Calculated properties

* substitutional F at the O site in a-InGaZnO with In:Ga:Zn = 2:1:1, O site, host distances d(O–Ga) = 1.86, 1.88 Å, d(O–Zn) = 2.10 Å, d(O–In) = 2.14 Å, EF = E_CBM, μ = ½E(F2) and ½E(O2): HSE06 (relaxed in HSE06) (remark: a learned potential made the glass; not checked against measurements; one site in one model) formation energy (charge +1) -0.04 eV
* a bilayer of MoSSe (Se-Mo-S from the bottom) on MoSe2 in AbA BaB stacking, sites lettered from the bottom, anions in capitals, strained to a common lattice: HSE06-D3(BJ) on r2SCAN+rVV10 geometries (remark: not checked against measurements) electrostatic potential step (vacuum above minus below) -772.1 mV
* HfZrO4 (Pc), P migration by the interstitial mechanism, an ordered alloy, path: the lowest for long-range travel along one line, charge -1: HSE06 (remark: not checked against measurements) migration barrier 0.58 eV
* 4H-SiC, point defect Fe_Si, most stable geometry for each charge state: DD-r2SCAN (remark: the spin is unsure; not checked against measurements) relaxation volume (charge +1, Fermi level at the valence band top) 2.2 Å³, relaxation volume (charge +1, Fermi level at the conduction band bottom) 2.7 Å³, slope of the formation energy with tensile biaxial strain in the (001) plane (charge +1, Fermi level at the valence band top) -25 meV/%, slope of the formation energy with tensile strain under uniaxial stress along [100] (charge +1, Fermi level at the valence band top) -10 meV/%
* polar orthorhombic (Pca21) HfO2 with Ti on 6.25% of the cation sites, clamped to the polar phase's (001) plane at -2% biaxial strain, in its own lowest orientation, one quasi-random Hf30Ti2O64 cell: r2SCAN+rVV10 mean Bader charge of Ti 2.36 e, mean Bader charge of Hf 2.73 e, mean Bader charge of O -1.35 e
* SiH2(NEt2)2 adsorbed on amorphous Si3N4 with 4.3 NH2 and 4.3 NH per nm², coverage 0.43 per nm², intact: r2SCAN+rVV10 (remark: one small patch, and a learned potential made the glass; the surface is metastable, as it has a lower form) deformation energy of the surface 0.04 eV, deformation energy of the adsorbate 0.12 eV, interaction energy of the deformed adsorbate and surface -1.06 eV, nonlocal dispersion term of the adsorption energy -0.65 eV
* diamond-cubic Ge, B_Ge–Sn_Ge pair, at the measured lattice, charge -1, C3v symmetry, local vibrational mode: the highest of 2, 2-fold degenerate: RPBE harmonic wavenumber (64-site cell, one k-point) 582 cm-1
* SiIN(C(CH3)(NCH3))(CH3)(ad) on the (100) face of delta-phase Ni2Si ending in a layer of Ni (b axis shortest, c axis longest): rev-vdW-DF2 (remark: an adsorbate has partly split) N-Si bond length within the adsorbate 1.79 Å, Si-I bond length within the adsorbate 3.04 Å
* Ta on Mo's site beside a vacancy of S in free-standing monolayer 2H-MoS2: HSE06 (remark: such values missed their lab check) transition level above valence band (+1/0) -0.17 eV, transition level below conduction band (+1/0) 2.40 eV, transition level relative to the vacuum level (+1/0) -6.55 eV, transition level above valence band (0/-1) 0.84 eV, transition level below conduction band (0/-1) 1.38 eV, transition level relative to the vacuum level (0/-1) -5.53 eV
* the gas-phase silylation TiBr4 + SiHCl3 → Ti(SiCl3)Br3 + HBr: ωB97X-D3(BJ) activation entropy at 298 K and 1 bar (from separated reactants, singlet path) -144.7 J/(mol K), zero-point contribution to the activation enthalpy (from separated reactants, singlet path) -7.4 kJ/mol
* one Hf atom filling a single Al vacancy in the top atomic layer of the Al-terminated (100) facet of RuAl: r2SCAN+rVV10 on rescaled rev-vdW-DF2 geometries (remark: the same calculation in rev-vdW-DF2 missed its lab check on pure metals) substitution energy (Hf taken from solid Hf, Al returned to solid Al) -0.04 eV, segregation energy (from the like site 5.8 Å deep, negative if this site is favored) 0.43 eV
* third transition state in the aqueous cleavage of the Si-O bond of Si(OSiH3)3-OH (a cluster model of SiO2) by HF with HCl, 3 further explicit waters, etchant at 1 mol/L, its parts already together, associative path; at this point: H transfer: ωB97M-V/SMD//B3LYP-D4 Si-O Wiberg bond order (bond to the leaving group) 0.63, intrinsic atomic orbital charge on the central Si 1.93 e, intrinsic atomic orbital charge on the leaving O -0.77 e